- 3-fold coordinated fluorine atom in a 2 nm HfO2 dielectric (1.43 nm SiO2 underlayer, −0.2 V dipole): our DFT code (r2SCAN, Freysoldt) binding energy (BE) 0.000 eV, threshold drift as log₁₀(ΔVTH/1 mV) -0.633, log10 of the gate leakage current density in A/cm² -3.11, log10 of the random telegraph noise in µV 1.94
- H2O adsorbed on LiF(001) under −1% strain: VASP (PBE-D3) binding energy (BE) 0.273 eV